{"compound": "RbRhS₂", "space_group": "R3m", "method": "HSEsol+SOC", "electron effective mass [m_e]": 0.40}
{"compound": "C10H10F6ClN2P", "space_group": "C2/m", "method": "rVV10", "remark": "doubtful", "electron effective mass [m_e]": 3.72}
{"compound": "Hf₂ZrTiO₈", "space_group": "C2/m", "system": "biaxially strained by +1% in the (001) plane", "method": "HSE06", "electron effective mass [m_e]": 1.06}
{"compound": "Xe", "space_group": "P6₃/mmc", "system": "under 4 GPa pressure", "method": "r2SCAN+D3(BJ)", "remark": "doubtful", "electron effective mass [m_e]": 0.31}
{"compound": "Mg3Zn3Se5Te", "space_group": "P3m1", "method": "HSE06", "electron effective mass [m_e]": 0.17}
{"compound": "BaSrZr₂O₆", "space_group": "R3m", "method": "BEEF-vdW", "remark": "doubtful: the result may have an error that comes from the set-up or the analysis", "electron effective mass [m_e]": 0.56}
{"compound": "Ba₃HfTiMnO₉", "space_group": "P3m1", "method": "PBEsol", "remark": "doubtful", "electron effective mass [m_e]": 0.74}
{"compound": "CI₂Se₄", "space_group": "Pna2₁", "method": "rVV10", "remark": "doubtful: it relaxed to a cell whose proportions differ from the given one's by over 8%", "electron effective mass [m_e]": 0.44}
{"compound": "C₁₈H₄I₄N₄S₄", "space_group": "P1̄", "system": "under 2 GPa pressure", "method": "HSEsol", "remark": "doubtful", "electron effective mass [m_e]": 1.19}
{"compound": "Pb₂Cd₂SSe₃", "space_group": "Cm", "method": "BEEF-vdW", "remark": "doubtful", "electron effective mass [m_e]": 0.21}
{"compound": "C₁₀H₈BrN₃O₂", "space_group": "P2₁/m", "method": "r2SCAN+rVV10", "remark": "doubtful", "electron effective mass [m_e]": 8.24}
{"compound": "SnHg₄SeTe₄", "space_group": "Imm2", "method": "r²SCAN", "electron effective mass [m_e]": 0.28}
{"compound": "Gd₂CN₂O₂", "space_group": "P3̄m1", "system": "biaxially strained by -0.75% in the (0001) plane", "method": "PBEsol", "remark": "doubtful", "electron effective mass [m_e]": 7.84}
{"compound": "BaSb2O6", "space_group": "C2/c", "method": "N12", "electron effective mass [m_e]": 0.46}
{"compound": "MgSn₅O₆", "space_group": "P4mm", "system": "+2% biaxial strain in (001), no Poisson relaxation", "method": "rev-vdW-DF2", "electron effective mass [m_e]": 0.42}
{"compound": "C₃H₅NS₂", "space_group": "P1̄", "system": "under 6 GPa pressure", "method": "HSE06+D3", "electron effective mass [m_e]": 1.90}
{"compound": "CuBSSe", "space_group": "Cc", "system": "+1.6% biaxial strain in (100), no Poisson relaxation", "method": "PBEsol", "electron effective mass [m_e]": 0.43}
{"compound": "Na₂Ni₃O₄", "space_group": "Immm", "method": "r²SCAN", "remark": "doubtful", "electron effective mass [m_e]": 3.33}
{"compound": "Ti₆Ga₂Se", "space_group": "Fm3̄m", "method": "SG4", "remark": "doubtful: the gap is so narrow that the bands may be inverted", "electron effective mass [m_e]": 0.92}
{"compound": "CdAl2O4", "space_group": "P21/m", "system": "+2% biaxial strain in the (001) plane, other dimensions held", "method": "PBEsol", "electron effective mass [m_e]": 0.32}
{"compound": "InSH", "space_group": "Pm", "system": "ε_[001] = -2%, uniaxial", "method": "rev-vdW-DF2", "electron effective mass [m_e]": 0.32}
{"compound": "Ba₂NiPtO₆", "space_group": "P3m1", "method": "LDA+U", "remark": "doubtful", "electron effective mass [m_e]": 1.86}
{"compound": "C30H18", "space_group": "P21/c", "method": "HSE06+D3", "remark": "doubtful", "electron effective mass [m_e]": 2.44}
{"compound": "C₇H₉NO₂S", "space_group": "P1", "system": "under 3 GPa pressure", "method": "rev-vdW-DF2", "electron effective mass [m_e]": 1.93}
{"compound": "MoW3S8", "space_group": "Imm2", "method": "GFN1-xTB (tight binding)", "electron effective mass [m_e]": 0.77}
{"compound": "Na₂InBiCl₆", "space_group": "R3", "method": "rSCAN", "electron effective mass [m_e]": 1.72}
{"compound": "GeF2O3S2", "space_group": "P3121", "method": "r2SCAN+D3(BJ)", "electron effective mass [m_e]": 1.31}
{"compound": "Mg₂Be₄Se₃Te₃", "space_group": "P3m1", "system": "keeping the Cd₂Be₄Se₃Te₃ lattice", "method": "rSCAN", "remark": "doubtful", "electron effective mass [m_e]": 0.25}
{"compound": "AgGaS₂", "space_group": "P3m1", "system": "ε_[112̄0] = -1.5%, uniaxial", "method": "PBEsol", "remark": "doubtful: the cells may differ in a second way, such as a distortion that only some of them made, so their differences needn't come from the stated change", "electron effective mass [m_e]": 0.30}
{"compound": "Pb7Se5Te2", "space_group": "R3m", "method": "PBEsol", "electron effective mass [m_e]": 0.34}
{"compound": "C₃H₇NO₂", "space_group": "P1̄", "system": "under 1 GPa pressure", "method": "HSE06+D3", "remark": "doubtful: two programs disagree under rVV10", "electron effective mass [m_e]": 2.39}
{"compound": "CrGaF₆", "space_group": "R3̄", "method": "LDA+U", "electron effective mass [m_e]": 2.21}